At the r2SCAN-D4/SMD//B3LYP-D4 level, H3O⁺-promoted acid hydrolysis of the Si-Br bond of the halogen-etched Si model cluster SiH(SiH3)2-Br in water (1 M etchant, 3 more waters treated explicitly, associative channel) (remark: this method missed its lab check; probably too high, as the hydronium must stay beside the bond) shows a ΔG of the reactant complex vs. separated reactants (25 °C) of 37.9 kJ mol⁻¹, a Gibbs energy of the addition intermediate at 25 °C measured from the isolated reactants of 53.8 kJ mol⁻¹, a G(TS2) − G(separated reactants) for Si–Br bond breaking with H transfer at 25 °C of 53.1 kJ mol⁻¹ and a ΔG of the product complex vs. separated reactants (25 °C) of 45.2 kJ mol⁻¹.
According to ωB97M-V/C-PCM//B3LYP-D4, the aqueous cleavage of the B-N bond of B(OH)2-NHB(NH2)2 (a cluster model of boron nitride) by acid hydrolysis with H3O⁺ (3 further explicit waters, etchant at 1 mol/L, associative path) (remark: this method missed its lab check) has a ΔG of the reactant complex vs. separated reactants (25 °C) of -12.3 kJ mol⁻¹, a Gibbs free energy change at 25 °C from the separated reactants to transition state 1 (B-O bond-forming step) of 29.3 kJ mol⁻¹, a relative Gibbs energy of intermediate 1 (adduct, 25 °C, separated reactants = 0) of 19.0 kJ mol⁻¹, a relative Gibbs energy of TS2 (hydrogen transfer, 25 °C, separated reactants as zero) of 29.6 kJ mol⁻¹, a Gibbs free energy of the second intermediate (adduct) relative to the separated reactants at 25 °C of 17.2 kJ mol⁻¹ and a ΔG of the product complex vs. separated reactants (25 °C) of -33.0 kJ mol⁻¹.
At the PBE0-D3(BJ)/SMD//B3LYP-D4 level, HF-mediated Si–O bond hydrolysis in Si(OH)3–OSi(OH)3 (SiO2 cluster model) in water (1 M etchant, 3 more waters treated explicitly, associative channel) (remark: this method missed its lab check) shows a ΔG of the reactant complex vs. separated reactants (25 °C) of 3.7 kJ mol⁻¹, a free energy of TS1 with respect to the isolated reactants at 25 °C (Si–O formation with 2 H transfers) of 79.7 kJ mol⁻¹, a Gibbs energy of the addition intermediate at 25 °C measured from the isolated reactants of 69.1 kJ mol⁻¹, a relative Gibbs energy of TS2 at 25 °C (Si-O cleavage and 2 H transfers, separated reactants set to zero) of 82.4 kJ mol⁻¹ and a ΔG of the product complex vs. separated reactants (25 °C) of 24.0 kJ mol⁻¹.
According to ωB97M-V/SMD//B3LYP-D4, the aqueous cleavage of the Si-O bond of Si(OH)-O at a corner of the prism Si6O9, on the edge between its two triangles, whose other corners bear H (a cluster model of SiO2) by HF (1 M etchant, 3 more waters treated explicitly, associative channel) (remark: this method missed its lab check) has a ΔG of the reactant complex vs. separated reactants (25 °C) of 25.2 kJ mol⁻¹, a Gibbs free energy change at 25 °C from the separated reactants to transition state 1 (Si-F bond-forming step) of 47.6 kJ mol⁻¹, a relative Gibbs energy of intermediate 1 (adduct, 25 °C, separated reactants = 0) of 42.9 kJ mol⁻¹, a ΔG(TS2, 2 H transfers) vs. separated reactants at 25 °C of 60.2 kJ mol⁻¹, a Gibbs free energy of the second intermediate (adduct) relative to the separated reactants at 25 °C of 56.1 kJ mol⁻¹ and a Gibbs free energy of TS3 (Si-O bond cleavage) relative to the separated reactants at 25 °C of 60.1 kJ mol⁻¹.
According to r2SCAN-D4/SMD//B3LYP-D4, the breaking of the Si–Br bond in SiH3-Br by aqueous HF2⁻ (1 M etchant, 3 more waters treated explicitly, associative channel) (remark: this method missed its lab check) has a ΔG of the reactant complex vs. separated reactants (25 °C) of 27.7 kJ mol⁻¹, a Gibbs energy of the addition intermediate at 25 °C measured from the isolated reactants of -25.2 kJ mol⁻¹ and a ΔG of the product complex vs. separated reactants (25 °C) of -46.2 kJ mol⁻¹.
According to r2SCAN-D4/SMD//B3LYP-D4, aqueous Si–N cleavage in a silicon nitride cluster model (ring Si(OH)2NH(SiH2NH), site Si(OH)2-NH, etchant H3PO4) (1 M etchant, 3 more waters treated explicitly, associative channel) (remark: this method missed its lab check) has a ΔG of the reactant complex vs. separated reactants (25 °C) of -6.1 kJ mol⁻¹, a Gibbs energy of the addition intermediate at 25 °C measured from the isolated reactants of -58.1 kJ mol⁻¹, a Gibbs free energy of TS2 (Si–N bond cleavage) relative to the separated reactants at 25 °C of -55.8 kJ mol⁻¹ and a ΔG of the product complex vs. separated reactants (25 °C) of -126.4 kJ mol⁻¹.
At the PBE0-D3(BJ)/SMD//B3LYP-D4 level, the aqueous cleavage of the Si-O bond of SiF3-OB(OH)2 (a cluster model of borosilicate glass) by water (helped by H3PO4) (3 further explicit waters, etchant at 1 mol/L, associative path) (remark: this method missed its lab check) shows a ΔG of the reactant complex vs. separated reactants (25 °C) of 21.8 kJ mol⁻¹, a Gibbs free energy change at 25 °C from the separated reactants to transition state 1 (Si-O bond-forming step) of 33.2 kJ mol⁻¹, a relative Gibbs energy of intermediate 1 (adduct, 25 °C, separated reactants = 0) of 16.9 kJ mol⁻¹, a Gibbs free energy of the second intermediate (adduct) relative to the separated reactants at 25 °C of 7.7 kJ mol⁻¹, a ΔG(separated reactants → adduct IM3) at 25 °C of 36.7 kJ mol⁻¹ and a Gibbs free energy of the fourth transition state (Si-O bond cleavage) relative to the separated reactants at 25 °C of 39.8 kJ mol⁻¹.
At the LC-ωPBE-D3(BJ)/SMD//B3LYP-D4 level, the aqueous-phase oxidation of GaCl2(H2O)-PH2 (a model cluster for GaP) with Br2 at the Ga-P bond (multistep oxidation in 1 M etchant with 3 extra explicit solvent waters) (remark: this method missed its lab check; includes the metal's uptake of water; the metal may hold too few waters) shows a ΔG of the reactant complex vs. separated reactants (25 °C) of -3.2 kJ mol⁻¹, a Gibbs energy of the first transition state relative to the separated reactants (P-Br forms and Br-Br breaks, 25 °C) of 34.9 kJ/mol, a Gibbs energy of the intermediate relative to the separated reactants (with the bond whole and no new group other than water on the metal after the oxidant has split, 25 °C) of -158.0 kJ/mol and a ΔG of the product complex vs. separated reactants (25 °C) of -257.1 kJ mol⁻¹.
According to DLPNO-CCSD(T)/CBS//B3LYP-D4 plus ωB97M-V/SMD solvation, Si–O bond cleavage in Si(OH)F2-OH by F⁻ in aqueous solution (1 M etchant, 3 more waters treated explicitly, associative channel) (remark: this method missed its lab check) has a ΔG of the reactant complex vs. separated reactants (25 °C) of 8.8 kJ mol⁻¹, a Gibbs free energy change at 25 °C from the separated reactants to transition state 1 (Si-F bond-forming step) of 20.9 kJ mol⁻¹, a relative Gibbs energy of intermediate 1 (adduct, 25 °C, separated reactants = 0) of -13.8 kJ mol⁻¹, a ΔG_TS2 relative to the free reactants (Si-O bond forming, T = 25 °C) of 28.8 kJ mol⁻¹, a Gibbs free energy of the second intermediate (adduct) relative to the separated reactants at 25 °C of 28.6 kJ mol⁻¹ and a G(TS3, 2 H transfers) − ΣG(isolated reactants) at 25 °C of 67.4 kJ mol⁻¹.
At the LC-ωPBE-D3(BJ)/SMD//B3LYP-D4 level, the aqueous cleavage of the Si-O bond of Si(OSiH3)(OH)F-OSiH3 (a cluster model of SiO2) by water (3 further explicit waters, in pure water, associative path) (remark: this method missed its lab check) shows a ΔG of the reactant complex vs. separated reactants (25 °C) of 9.2 kJ mol⁻¹, a Gibbs free energy change at 25 °C from the separated reactants to transition state 1 (Si-O bond-forming step) of 41.5 kJ mol⁻¹, a relative Gibbs energy of intermediate 1 (adduct, 25 °C, separated reactants = 0) of 31.4 kJ mol⁻¹, a ΔG(TS2, 3 H transfers) vs. separated reactants at 25 °C of 55.4 kJ mol⁻¹, a Gibbs free energy of the second intermediate (adduct) relative to the separated reactants at 25 °C of 46.6 kJ mol⁻¹ and a Gibbs free energy of TS3 (Si-O bond cleavage) relative to the separated reactants at 25 °C of 56.0 kJ mol⁻¹.
According to ωB97M-V/SMD//B3LYP-D4, the aqueous cleavage of the Si-Cl bond of SiH3-Cl by acid hydrolysis with H3O⁺ (3 further explicit waters, etchant at 1 mol/L, associative path) (remark: this method missed its lab check; probably too high, as the hydronium must stay beside the bond) has a ΔG of the reactant complex vs. separated reactants (25 °C) of 33.0 kJ mol⁻¹, a Gibbs energy of the addition intermediate at 25 °C measured from the isolated reactants of 50.1 kJ mol⁻¹, a G(TS2) − G(separated reactants) for Si–Cl bond breaking with H transfer at 25 °C of 63.9 kJ mol⁻¹ and a ΔG of the product complex vs. separated reactants (25 °C) of 48.4 kJ mol⁻¹.
According to LC-ωPBE-D3(BJ)/SMD//B3LYP-D4, the aqueous cleavage of the Sn-O bond of Sn(OH)3-OSn(OH)3 (a cluster model of SnO2) by water (4 further explicit waters, in pure water, hydrolysis) (remark: this method missed its lab check; includes the metal's uptake of water; the metal may hold too few waters; forms with a further bridge, which can be much lower, were left out) has a ΔG of the reactant complex vs. separated reactants (25 °C) of -70.5 kJ mol⁻¹, a Gibbs free energy of activation for Sn–O bond cleavage at 25 °C relative to the separated reactants of -25.1 kJ mol⁻¹ and a ΔG of the product complex vs. separated reactants (25 °C) of -46.8 kJ mol⁻¹.
According to ωB97M-V/C-PCM//B3LYP-D4, the aqueous cleavage of the Si-Si bond of SiF-Si under the dimer of a nine-atom cage cut from Si(100) and capped with H (a cluster model of silicon) by HF2⁻ (3 further explicit waters, etchant at 1 mol/L, associative path) (remark: this method missed its lab check) has a ΔG of the reactant complex vs. separated reactants (25 °C) of 33.2 kJ mol⁻¹, a Gibbs free energy change at 25 °C from the separated reactants to transition state 1 (Si-F bond-forming step) of 44.4 kJ mol⁻¹, a relative Gibbs energy of intermediate 1 (adduct, 25 °C, separated reactants = 0) of 34.0 kJ mol⁻¹, a ΔG of the second intermediate vs. separated reactants (bond broken, new group bound to the center, 25 °C) of 62.9 kJ mol⁻¹, an INT3 free energy at 25 °C referenced to infinitely separated reactants (after bond scission, with a new group on the reaction center) of 53.3 kJ mol⁻¹ and a ΔG of the product complex vs. separated reactants (25 °C) of -100.6 kJ mol⁻¹.
At the r2SCAN-D4/SMD//B3LYP-D4 level, the aqueous cleavage of the B-O bond of [B(OH)2F-OSiH3]⁻ (a cluster model of borosilicate glass) by water (helped by H3PO4) (3 more waters included explicitly, 1 mol dm⁻³ etchant, proceeds dissociatively) (remark: this method missed its lab check) shows a ΔG of the reactant complex vs. separated reactants (25 °C) of -7.3 kJ mol⁻¹, a Gibbs energy of the first transition state relative to the separated reactants (B-O breaks, 25 °C) of 15.9 kJ/mol, a free energy of the bond-cleaved intermediate (no replacement group bound) with respect to the isolated reactants at 25 °C of -10.4 kJ mol⁻¹, a ΔG_TS2 relative to the free reactants (B-O bond forming, T = 25 °C) of 16.3 kJ mol⁻¹ and a ΔG of the product complex vs. separated reactants (25 °C) of -2.8 kJ mol⁻¹.
At the r2SCAN-D4/SMD//B3LYP-D4 level, the aqueous cleavage of the Si-O bond of Si(OSiH3)2(SiH3)-OSiH3 (a cluster model of silicon's native oxide) by water (+3 explicit H2O, pure H2O, associative) (remark: this method missed its lab check) shows a ΔG of the reactant complex vs. separated reactants (25 °C) of 25.3 kJ mol⁻¹, a free energy of TS1 with respect to the isolated reactants at 25 °C (Si–O formation with 2 H transfers) of 81.8 kJ mol⁻¹, a Gibbs energy of the addition intermediate at 25 °C measured from the isolated reactants of 71.8 kJ mol⁻¹ and a ΔG of the product complex vs. separated reactants (25 °C) of 27.8 kJ mol⁻¹.
According to ωB97M-V/SMD//B3LYP-D4, the aqueous oxidation of the Si-As bond of SiH2(OH)-AsH2 (a cluster model of arsenic-doped silicon) by HO2⁻ (multistep oxidation in 1 M etchant with 3 extra explicit solvent waters) (remark: this method missed its lab check) has a ΔG of the reactant complex vs. separated reactants (25 °C) of -10.8 kJ mol⁻¹, a Gibbs free energy change at 25 °C from the separated reactants to transition state 1 (Si-O bond-forming step) of 23.2 kJ mol⁻¹, a Gibbs energy of the addition intermediate at 25 °C measured from the isolated reactants of -4.7 kJ mol⁻¹, a Gibbs free energy change from the free reactants to the second transition state (As–O bond forms as the Si–As and O–O bonds break and hydrogen is transferred) at 25 °C of 26.5 kJ mol⁻¹ and a ΔG of the product complex vs. separated reactants (25 °C) of -386.9 kJ mol⁻¹.